formula	symmetry	system	functional	remark	result
cubic MgYPdAu	No. 216	-	DFT-LDA	-	lowest Γ-point phonon frequency excluding acoustic modes (imaginary reported as negative) 69.22 cm-1
orthorhombic CsCuCdTe₂	No. 67	-	GGA-PBEsol	without LO-TO splitting	highest-frequency Γ mode without LO–TO splitting 273 cm-1
trigonal La₂AgGa₃	No. 156	P = 1.5 GPa	GGA-PBEsol	-	lowest Γ-point phonon frequency excluding acoustic modes (imaginary reported as negative) 88.70 cm-1
CdTl2SiSe4	I-42m	-	GGA-PBEsol	-	conduction-band effective mass 0.36 m₀
trigonal GaInAsSb	No. 156	-	GGA-PBEsol	-	formation enthalpy -0.1 eV/atom
tetragonal Co₂NiAl	No. 123	P = 3 GPa	revTPSS	-	average DOS within approximately ±0.2 eV of the Fermi level 0.995 states/eV per atom; average Fermi velocity 1.974 10⁵ m/s; spin polarization near EF -76.52 %; largest local magnetic moment (spin contribution) 1.408 μB
rhombohedral CdGa₄Sb₄S	No. 160	-	PET-OMAD-S (machine-learned potential)	-	bulk modulus B 49 GPa
cubic Be₃HgTe₄	No. 215	-	HSE	-	calculated band gap 1.8 eV
CuSnBi	F-43m	at 3 GPa	SG4	-	V/N 23 Å^3/atom
cubic ScCu₄In	No. 216	-	TM	-	V/N 14 Å^3/atom
trigonal NaLiMgSe₂	No. 156	-	MS1	-	V/N 22 Å^3/atom
Heusler Rh₂CuSn	No. 225	-	r²SCAN	-	bulk modulus B 199 GPa